When $\mathrm{V_{Se}}$ (q = 0) (site 3 of 3) in TaWSSe$_3$ [P$\bar{6}$m2] (36-atom cell) is calculated with rVV10, the mean density of states in a window of roughly ±0.4 eV centred on E$_F$ is 0.463 states/eV per atom.
We ran AM05 on $\mathrm{Ga_{Sn}}$ in hexagonal Ti$_3$Sn (1 in 6) and found that its mean density of states in a window of roughly ±0.4 eV centred on E$_F$ is 1.188 states/eV per atom.
We ran DFT-r2SCAN on $\mathrm{V_{Cu}}$ (q = 0) (site 3 of 5) in AgCu$_8$Sn$_3$ [C2] (48-atom cell) and found that its mean density of states in a window of roughly ±0.4 eV centred on E$_F$ is 0.255 states/eV per atom.
When Ni substituting for Fe in FeN2 [Pnnm] (1 in 8) is calculated with DFT-HSE06, the mean density of states in a window of roughly ±0.4 eV centred on E$_F$ is 0.144 states/eV per atom.
When $\mathrm{V_{C}}$ (q = 0) in CaPt$_2$B$_2$C [I4/mmm] (30-atom cell) is calculated with DFT-PBEsol, the mean density of states in a window of roughly ±0.4 eV centred on E$_F$ is 0.190 states/eV per atom.
We ran DFT-HSE06 on $\mathrm{S_{B}}$ in CaPt$_3$B [P4mm] (1 in 8) and found that its mean density of states in a window of roughly ±0.4 eV centred on E$_F$ is 0.248 states/eV per atom.
We ran r2SCAN+D4 on La substituting for Ba in Ba2SrAu [P4/mmm] (1 in 16) and found that its mean density of states in a window of roughly ±0.4 eV centred on E$_F$ is 0.985 states/eV per atom.
We ran DFT-PBEsol on Mg4IrZn [I4/mcm] and found that its mean density of states in a window of roughly ±0.4 eV centred on E$_F$ is 0.410 states/eV per atom.
We ran DFT-r2SCAN on Ta$_5$VRhNi [Pmm2] and found that its mean density of states in a window of roughly ±0.4 eV centred on E$_F$ is 0.814 states/eV per atom, its shear modulus (VRH average) is 105.6 GPa, its Hill-averaged Young's modulus is 273.7 GPa, its ΔE$_{mix}$ vs. Pm$\bar{3}$ V$_6$RhNi and Pm$\bar{3}$ Ta$_6$RhNi is 25.27 meV per atom, its polycrystalline Poisson's ratio ν (Hill average) is 0.296 and its longitudinal acoustic velocity (polycrystalline average) is 5.020 km s⁻¹.
We ran r2SCAN+SOC on Ta substituting for Nb in NbRh2Pt [P4/mmm] (1 in 8) and found that its mean density of states in a window of roughly ±0.4 eV centred on E$_F$ is 0.555 states/eV per atom.
We ran MN15-L on $\mathrm{Ir_{Co}}$ in Ta$_2$Co [I4/mcm] (1 in 8) and found that its mean density of states in a window of roughly ±0.4 eV centred on E$_F$ is 0.859 states/eV per atom.
When $\mathrm{Ga_{Co}}$ (6-fold site) in Ti$_4$Co$_7$Ge$_6$ [Im$\bar{3}$m] (1 in 14) is calculated with optB88-vdW, the mean density of states in a window of roughly ±0.4 eV centred on E$_F$ is 0.927 states/eV per atom.